Simulation summary

tetragonal intermetallic ZrScInAl (I4/mmm); WC (remark: doubtful: it includes the strain energy of another functional's geometry); energy of mixing ΔE_mix (reference states: Zr2InAl and Sc2InAl, both in space group P4/mmm): 19.34 meV atom⁻¹